Calculated properties

compound, space group, case, functional, remark, result
HfNi12Ga3, P4/mmm, -, LDA, doubtful, magnetization M 0.00 μB per atom
Sr2HfSnO6, I4/m, -, SevenNet-0 (machine-learned potential), -, mean atomic volume 13.8 Å^3/atom
HfMoSe3Te, P3m1, -, optB88-vdW, -, mean atomic volume 24.8 Å^3/atom
Ge3ZrTi2O9, P4/mmm, -, r²SCAN, -, mh* (harmonic average over directions) 1.558 mₑ
GeTiO4, P-421m, +1.6% isotropic strain within the (001) plane, PET-OMAD-S (machine-learned potential), -, strain energy per atom 5.139 meV per atom; mean in-plane stress σ∥ (positive = tensile) 5.051 GPa
Sr2TiSnO6, Fm-3m, cell parameters taken from Ba2TiSnO6, PBEsol, -, average nearest-neighbor distance 2.161 angstrom; ⟨d⟩ from the Sr site to its 12 NNs 2.862 angstrom
Cu3TeS3Cl, R3m, "+3% biaxial strain in the (0001) plane, other dimensions held", PBEsol, -, me* 0.33 mₑ
MnNiZn2, P4/mmm, -, PBEsol, -, DOS near EF (about ±0.2 eV) 0.601 states/eV per atom; mean magnitude of the group velocity on the Fermi surface 4.113 10⁵ m/s; spin polarization near the Fermi level -35.86 %; max. atomic spin moment ms 2.622 μ_B